Calculated properties

When one impact of a neutral 50 eV Ar atom on GaN(0001), with three Cl for every four top Ga atoms (incident along the normal, aimed at a point 0.1 Å from the highest atom, which is Cl, on a line that passes 0.13 Å from Cl 2.1 Å above the top and 0.40 Å from Ga at the top, slab at 0 K, depths below the host's highest atom, negative above it) is calculated with r2SCAN molecular dynamics (remark: one trajectory, not a mean), the total kinetic energy of the slab atoms after 42.9 fs is 35.93 eV, the total kinetic energy of the slab atoms after 62.2 fs is 27.41 eV, the total kinetic energy of the slab atoms after 82.4 fs is 23.46 eV, the total kinetic energy of the slab atoms after 103.3 fs is 16.19 eV, the total kinetic energy of the slab atoms after 124.3 fs is 15.59 eV and the total kinetic energy of the slab atoms after 165.5 fs is 15.32 eV.